DFT results

Formula	System	Method	Remark	Energy with respect to the mean of the two adjacent charge states (positive means this state is never stable) [eV]
amorphous InGaZnO4 of low density (5.53 g/cm³)	O vacancy (charge +1; the missing O was bonded to 2 Ga and 2 Zn; nearest metals Zn at 1.8 Å, Ga at 2.1 Å, Ga at 2.4 Å, Zn at 2.6 Å and Ga at 3.1 Å)	HSE	not checked against measurements; a learned potential made the glass	1.31
amorphous Ga-Zn oxide (Ga:Zn = 1:1)	O vacancy (charge +1; the missing O was bonded to 1 Ga and 2 Zn; nearest metals Ga at 1.5 Å, Zn at 2.1 Å, Zn at 2.2 Å, Ga at 2.9 Å and Ga at 3.2 Å)	HSE	not checked against measurements; a learned potential made the glass	0.67
amorphous In-Ga oxide (In:Ga = 1:1)	O vacancy (charge +1; the missing O was bonded to 3 In and 1 Ga; nearest metals Ga at 1.8 Å, In at 2.3 Å, In at 2.6 Å, In at 2.7 Å and Ga at 3.6 Å)	HSE	not checked against measurements; a learned potential made the glass	0.96
amorphous oxide with a metal composition of In:Ga:Zn = 1:1:4	O vacancy holding one H (charge 0; as H on metal; the missing O was bonded to 4 Zn; nearest metals Zn at 1.5 Å, Zn at 2.3 Å, Zn at 2.9 Å, Zn at 3.1 Å and Zn at 3.2 Å)	HSE	not checked against measurements; a learned potential made the glass; it may ionize in a larger cell	0.71
amorphous oxide with a metal composition of In:Ga:Zn = 1:2:1	O vacancy (charge +1; the missing O was bonded to 1 Ga and 3 Zn; nearest metals Zn at 1.8 Å, Zn at 1.8 Å, Zn at 2.1 Å, Ga at 2.7 Å and In at 3.5 Å)	HSE	not checked against measurements; a learned potential made the glass; it may ionize in a larger cell	0.65
amorphous oxide with a metal composition of In:Ga:Zn = 1:3:2	O vacancy (charge +1; the missing O was bonded to 2 In, 1 Ga and 1 Zn; nearest metals In at 2.0 Å, In at 2.0 Å, Ga at 2.2 Å, Zn at 2.5 Å and Zn at 3.6 Å)	HSE	not checked against measurements; a learned potential made the glass	0.44
amorphous Ga-Zn oxide (Ga:Zn = 5:1)	O vacancy holding one H (charge 0; as H on metal; the missing O was bonded to 3 Ga; nearest metals Ga at 1.8 Å, Ga at 1.9 Å, Ga at 2.3 Å, Ga at 2.9 Å and Ga at 3.3 Å)	HSE	not checked against measurements; a learned potential made the glass	1.34